First-principles data

crystal  symmetry  system  functional  remark  E_vac − E_F [eV]
YRh2Zn4  P42/mnm, #136  (001) surface, 10.3 Å slab  DFT-PBEsol  -  4.28
In2AlTe4  I-42m  (101) surface, 11.3 Å film  DFT-PBEsol  -  4.64
FeNi2  Cmcm, #63  (001) surface, 8.7 Å slab  r2SCAN+rVV10  -  4.79
Zr2IrP  P21/m, #11  (010) surface, 3.8 Å slab  DFT-r2SCAN  -  3.63
Hf2Mo3Si4  P21/c, #14  (010) surface, 13.4 Å slab  DFT-r2SCAN  -  3.79
Y2Co2Zn  Immm, #71  (100) surface, 8.1 Å slab  DFT-HSE06  -  3.29
ScTi2Ga4  I4/mmm, #139  (101) surface, 12.5 Å slab  r2SCAN+SOC  -  4.54
ThCrS3  Pnma, #62  (001) surface, 8.8 Å slab  DFT-PBEsol  not the ground state  4.23
SrMgAgZn  R3m, #160  (11-20) surface, 9.3 Å slab  WC  -  2.74
ZrVGe  I4/mmm  (001) surface, 21.6 Å film  DFT-PBEsol  -  3.05
CrP4  -  (001)-cut slab, ≈11 Å thick, P → Sb substitution at the outermost P sites  DFT-PBEsol  -  4.49
MgGa3  Pm-3m, #221  (111) surface, 7.2 Å slab  BEEF-vdW  -  4.12
Zr3RhN  Cmcm, #63  (110) surface, 6.2 Å slab  DFT-HSE06  -  2.97
PtCu  I41/amd, #141  (001) surface, 9.5 Å slab  DFT-HSE06  -  5.44
NbWMo3  I4mm, #107  (100) surface, 11.1 Å slab  vdW-DF2  -  4.38
ScWO4  Cmmm, #65  (010) surface, 13.9 Å slab  MS-PBEl  -  4.12
SrLaZn2Si2  P-3m1  (11-20) surface, 8.4 Å film  DFT-PBEsol  -  3.38
Rh2Pt  I4/mmm, #139  (100) surface, 9.5 Å slab  HSE12  -  4.78
La4CoTe2  I4/mmm, #139  (100) surface, 4.8 Å slab  DFT-HSE06  -  2.81
Zr2ZnIn  -  (100)-cut slab, ~11 Å thick ({110} of the parent tetragonal lattice), outermost In replaced by Sn  DFT-PBEsol  -  3.89
TiCrAlC  P-6m2  (11-20) surface, 5.8 Å film  DFT-r2SCAN  -  3.51
La5RuSe4  I4/m, #87  (100) surface, 9.5 Å slab  rMS-RPBEl  -  2.18
SnSe2  -  Cl substituting for Se in a sheet, 1 in 24  DFT-HSE06  -  5.01
Sr4Mg3  I4/mmm, #139  (110) surface, 8.6 Å slab  DFT-HSE06  -  2.70